Simulation summary

crystal; system; method; remark; result
hydroxylated α-cristobalite SiO2(101) (single silanols, 4.9 OH/nm²); "surface O atom (bonded to H and Si, and to Hf of the adsorbate; level with the adsorbate-free surface's top heavy atom) beside the adsorbed product of the step O-H* + HfCp(NMe2)3 → O-Hf(NMe2)3* + CpH, at a coverage of 0.61/nm²"; PBEsol ΔSCF on r²SCAN+rVV10 geometries; "its lab check passed, but had no case like this; the product may have lower forms"; "core-level O 1s binding energy (from the vacuum level of the adsorbate-free surface, calibrated to one measured line) 538.85 eV; core-level O 1s binding-energy shift (relative to the substrate's own line) 0.91 eV"
hydroxyl-covered monoclinic HfO2(-111) with OH densities of 2.3 nm⁻² (terminal) and 2.3 nm⁻² (bridging); "surface O atom (bonded to 2 Hf; accepting an H bond from N; 0.7 Å below the adsorbate-free surface's top heavy atom) beside reacted Sn(NMe2)4 (turned into C8H25N4Sn (with H from the slab, on Hf and O)), at a coverage of 0.76/nm²"; PBEsol ΔSCF on r²SCAN+rVV10 geometries; "its lab check passed, but had no case like this; other products may be lower"; "core-level O 1s binding energy (from the vacuum level of the adsorbate-free surface, calibrated to one measured line) 534.52 eV; core-level O 1s binding-energy shift (relative to the substrate's own line) -0.83 eV"
clean a-Al2O3 slab; "surface O atom (bonded to 3 Al; 3.2 Å below the adsorbate-free surface's top heavy atom) beside reacted HF (split into F (on Al) and H (on O)), at a coverage of 0.90/nm²"; HSE06 ΔSCF on r²SCAN+rVV10 geometries; "its lab check passed, but had no case like this; one small patch, and a learned potential made the glass; other products may be lower"; "core-level O 1s binding energy (from the vacuum level of the adsorbate-free surface, calibrated to one measured line) 537.05 eV; core-level O 1s binding-energy shift (relative to the substrate's own line) 0.22 eV"
Si(100)-(2×1), with one Cl on each dimer atom; "O atom (in C4H8O; bonded to C, and to Si of the surface) of reacted butanal (inserted into a surface Si-Si bond), coverage 0.85 per nm²"; PBEsol ΔSCF on r²SCAN+rVV10 geometries; other products may be lower; core-level O 1s binding energy (from the vacuum level of the adsorbate-free surface, calibrated to one measured line) 537.19 eV
amorphous InGaZnO4 with 6.9 OH per nm²; "surface O atom (bonded to H and Ga, and to Si of the adsorbate; 0.5 Å below the adsorbate-free surface's top heavy atom) beside intact adsorbed SiCl4, coverage 0.86 per nm²"; PBEsol ΔSCF on r²SCAN+rVV10 geometries; "its lab check passed, but had no case like this; one small patch, and a learned potential made the glass; the surface is metastable, as it has a lower form; at best metastable, as a reacted form is lower"; "core-level O 1s binding energy (from the vacuum level of the adsorbate-free surface, calibrated to one measured line) 537.96 eV; core-level O 1s binding-energy shift (relative to the substrate's own line) 3.31 eV"
0.5 ML O(3-fold hollow)/Mo(110)-(2×1); O atom (bonded to C, and to Mo of the surface) of intact adsorbed CO2, at a coverage of 0.89/nm²; PBEsol ΔSCF on r²SCAN+rVV10 geometries; -; core-level O 1s binding energy (from the Fermi level, calibrated to one measured line) 530.69 eV
bare RuAl(110); O atom (bonded to N) of intact adsorbed NO, coverage 1.00 per nm²; RPBE ΔSCF on r²SCAN+rVV10 geometries; "its lab check passed, but had no case like this; at best metastable, as a reacted form is lower"; core-level O 1s binding energy (from the Fermi level, calibrated to one measured line) 532.24 eV
Ru(0001), with a quarter layer of O in hcp hollows (2×2); "surface O atom (bonded to 3 Ru, and to Hf of the adsorbate; 0.1 Å above the adsorbate-free surface's top heavy atom) beside intact adsorbed Hf(OMe)4, coverage 0.99 per nm²"; RPBE ΔSCF on r²SCAN+rVV10 geometries; its lab check passed, but had no case like this; core-level O 1s binding energy (from the Fermi level, calibrated to one measured line) 530.52 eV
TiN(001)/a-HfO2/TiN(001) MIM structure with 5.2 added oxygen atoms per nm²; "added O atom (bonded to 1 Ti at 1.80 Å and 2 Hf at 2.17 to 2.24 Å; 1.8 Å into the amorphous HfO2 from the electrode's outer plane) at interstitial O (1.8 Å into the amorphous HfO2 from the electrode's outer plane) in a stack"; LAK ΔSCF on r²SCAN geometries; "atoms' shifts narrowly missed their lab check; one small model of the interface; the stack has a lower, rebuilt form; includes a wider rearrangement of the stack; atoms move off their sites; the oxide's binding energies are probably too high"; core-level O 1s binding energy (from the Fermi level, calibrated to one measured line) 529.80 eV
H/Si0.5Ge0.5(100)-(2×1) with two H per dimer, one on each atom; "O atom (in O3Ru; bonded to Ru; one of 2 alike) of reacted RuO4 (split into O3Ru (on Ge and Si) and O (on Si)), at a coverage of 0.82/nm²"; PBEsol ΔSCF on r²SCAN+rVV10 geometries; "its lab check passed, but had no case like this; one random arrangement of the alloy; other products may be lower; less sure, as electrons probably drifted into a level that the hole pulls down"; core-level O 1s binding energy (from the vacuum level of the adsorbate-free surface, calibrated to one measured line) 535.20 eV